First-principles data

According to DD-RSH-CAM, an antimony-for-aluminum substitution (Sb_Al) in ScAl7N8 (scandium aluminum nitride) (Cm, #8) (an ordered alloy, on the 2a site with 4 N neighbours at a mean 1.91 Å) (remark: a charge may not be stable; a further charge may be stable) has a lowest thermodynamically stable charge state of -4 e.

According to PBE0-D3(BJ)//ωB97X-D3(BJ), the gas-phase dissociative ionization e⁻ + WSF → WS + F⁺ + 2 e⁻ (remark: not checked against measurements; a ground state's spin is unsure) has a thermochemical reaction threshold ΔE(0 K) of 23.56 eV.

At the PBE0-D3(BJ)//ωB97X-D3(BJ) level, the reaction RhFCl2(g) → RhCl2(g) + F(g) (remark: not checked against measurements) shows a bond dissociation energy (BDE) at 0 K of 2.85 eV.

According to rev-vdW-DF2//r2SCAN+rVV10, the reaction O-H* + O-Hf(NMe2)3* → (O)2Hf(NMe2)2* + HNMe2 (later ligand exchange; following O-H* + Hf(NMe2)4 → O-Hf(NMe2)3* + HNMe2; the grafted Hf is bonded to two O and one OH of the surface) on hydroxylated m-ZrO2(001) with 7.5 bridging OH groups per nm² (1.07 nm² cell) (remark: not checked against measurements; other bonds change too) has a reaction energy to the separated products of 0.61 eV, a reaction energy, final state = products on the surface before desorption of -0.29 eV and an energy needed to release the adsorbed product into the gas phase of 0.90 eV.

According to harmonic transition-state theory on optB88-vdW//rev-vdW-DF2, the reaction CNH* → CN* + H* on Mo/N-terminated β-Mo2N(001) (remark: the same calculation in rev-vdW-DF2 missed its lab check on barriers) has a log10 of the reverse rate constant in s⁻¹ at 300 °C, per site at unit coverages of 3.3.

At the harmonic transition-state theory on RPBE//rev-vdW-DF2 level, the reaction acac* + NH3* → Hacac* + NH2* on Rh(211) (Hacac: acetylacetone (enol), acac: acetylacetonate) (remark: a lower minimum lies just before the saddle) shows a log10 k_fwd (s⁻¹ per site, unit coverages) at 200 °C of 1.5, a log10 k_fwd (s⁻¹ per site, unit coverages) at 300 °C of 3.2 and a log10 k_fwd (s⁻¹ per site, unit coverages) at 400 °C of 4.4.

According to ωB97M-V/C-PCM//B3LYP-D4, the oxidative attack of aqueous HO2⁻ on the Si–Ge bond of the SiH(GeH3)(SiH3)–GeH3 cluster model of SiGe (3 further explicit waters, etchant at 1 mol/L, multistep oxidation) (remark: this method missed its lab check; the change with temperature is unreliable; ωB97M-V's barriers for Ge and SiGe are far above those from measured etch rates) has a lg(k/s⁻¹) per bond from Eyring theory at 80 °C and c(etchant) = 1 mol/L of 4.8.

According to ωB97M-V/SMD//B3LYP-D4, Ga–As bond cleavage in GaCl2(H2O)-AsH2 (a cluster model of GaAs) by H3PO4 in aqueous solution (3 further explicit waters, etchant at 1 mol/L, a path on which the metal first binds the new group) (remark: this method missed its lab check; the metal has fewer neighbors than in many solids, so may react far more easily than its film; the metal may hold too few waters; ωB97M-V's barriers on metals are below measured ones) has a gas-phase electronic term ΔE‡_gas of the Gibbs energy of activation at 25 °C of 85.9 kJ mol⁻¹, a continuum solvation contribution to ΔG‡ at 25 °C of -25.2 kJ mol⁻¹, a ZPE part of the Gibbs barrier (25 °C) of -5.6 kJ mol⁻¹, a thermal enthalpy term in the activation free energy at 25 °C of -2.7 kJ mol⁻¹ and an entropic contribution (−TΔS‡) to the Gibbs free energy of activation at 25 °C of 5.9 kJ mol⁻¹.

At the r²SCAN level, a Zn atom (bonded to 4 O; 3.12 Å from the defect) at an O vacancy holding two H (charge 0; as two H on metals; the missing O was bonded to 2 In and 2 Zn; nearest metals In at 2.1 Å, Zn at 2.2 Å, Zn at 2.3 Å, In at 2.3 Å and Zn at 3.3 Å) in amorphous oxide of In and Zn in the atomic ratio 2:1 (remark: not checked against measurements; a learned potential made the glass; with the core hole its sign may differ) shows a Zn 1s binding energy shift without final-state effects, relative to the Zn average in the defect-free film of 0.16 eV and an initial-state zinc 1s core-electron binding energy minus that of the same atom without the defect of -0.15 eV.

At the GGA-PBEsol level, vacancy-assisted diffusion of substitutional arsenic on carbon sites in diamond (carbon) (path: the lowest for long-range travel, charge -1) (remark: depends on the cell's size; a rival form or path lies close; the same calculation in r2SCAN missed its lab check) shows a lowest eigenvalue of the saddle-point elastic dipole tensor relative to the orientation-averaged ground state (positive for lattice expansion) of -26.8 eV, an intermediate principal value of the saddle-point elastic dipole tensor relative to the orientation-averaged ground state (positive = expansive) of 23.6 eV and a maximum eigenvalue of the elastic dipole difference P_saddle − ⟨Pgs⟩, with ⟨ ⟩ the average over orientations (positive = expansive) of 44.2 eV.

According to RPBE//r2SCAN+rVV10, the reaction Cl(g) → Cl(surface) on Cl-adsorbed InP(110) (θ = 4.1 Cl/nm², initially adsorbate-free surface) (1.47 nm² cell) (remark: r2SCAN+rVV10 missed its lab check on metals; a rebuilt layer, which a real surface needn't reach) has a mean reaction energy between zero coverage and this coverage of -2.88 eV.

According to r2SCAN on r2SCAN+rVV10 geometries, a surface Al atom (bonded to 9 Al, and to C of the adsorbate; 0.1 Å above the adsorbate-free surface's top heavy atom) beside the adsorbed product of the step Mo(CO)6 → Mo(CO)5* + CO* on bare Al(111) surface (coverage 0.91 per nm²) (remark: the product may have lower forms) has a ground-state partial charge on Al from Bader analysis of 0.61 e and a q_Bader(Al) with the core hole (hole charge included) of -0.72 e.